Calculated properties

Q: What does DFT (r2SCAN) give for Ta2O5 in Pmmn (+3% uniaxial strain along [010]) (remark: doubtful: two programs disagree under PBEsol)?
A: The mean distance to the nearest neighbour is 1.939 Å and the shortest distance from O to its first shell of neighbours is 1.919 Å.

Task: estimate the DFT (r2SCAN) result for Fr₂K₂OBr₂ in I4/mmm (at the lattice parameters of Fr₂K₂OI₂).
Answer: mean distance to the nearest neighbour 3.006 Å and mean distance from the Br site to its 9 nearest neighbours 3.847 Å